tetragonal Sc₅Ni₂Sn (I4/mcm); r2SCAN meta-GGA; volume 20.1 Å³ per atom
orthorhombic ordered Cs₁.₅Na₀.₅Se (Ibam); r2SCAN+rVV10; volume 39.7 Å³ per atom
FeRh6Ir (Fm-3m); r2SCAN meta-GGA; volume 13.7 Å³ per atom
hexagonal Ag₅Se (P6̄2m); r2SCAN meta-GGA; volume 18.1 Å³ per atom
tetragonal Ba₂Mg₄AgSn₃ (P4̄m2); r2SCAN meta-GGA; volume 28.7 Å³ per atom
filled skutterudite ThOs₄P₁₂; r2SCAN meta-GGA; volume 15.6 Å³ per atom
trigonal CsCm₂Br₆ (P3̄1m); r2SCAN+rVV10; volume 41.1 Å³ per atom
monoclinic Na₃NdTm₂Te₆ (C2/m); r2SCAN+rVV10; volume 31.1 Å³ per atom
orthorhombic BaCd₂S₃ (Cmc2₁); r2SCAN+rVV10; volume 29.3 Å³ per atom
tetragonal Mn₃NiIr₁₂ (P4/mmm); r2SCAN meta-GGA; volume 13.8 Å³ per atom
tetragonal TiRhPdGe (I4̄m2); r2SCAN meta-GGA; volume 14.5 Å³ per atom
rhombohedral Hg₃MnBr₈ (R3̄m); r2SCAN+U+rVV10; volume 28.9 Å³ per atom